[r2SCAN on HSE06 geometries] cubic diamond (C), substitutional cadmium (CdC), charge +1, spin 3/2, about Td symmetry: net unpaired spin on all carbon atoms combined = 2.71 electrons, net unpaired spin on all cadmium atoms combined = 0.29 electrons
[r2SCAN on HSE06 geometries] 4H-SiC in P63mc, F on C's site next to Ge on Si's site, 4H polytype, charge 0, spin 1/2, on the hexagonal site of Si and the quasi-cubic site of C, about C1 symmetry: net unpaired spin on all carbon atoms combined = 0.27 electrons, net unpaired spin on all fluorine atoms combined = 0.02 electrons, net unpaired spin on all germanium atoms combined = 0.01 electrons, net unpaired spin on all silicon atoms combined = 0.71 electrons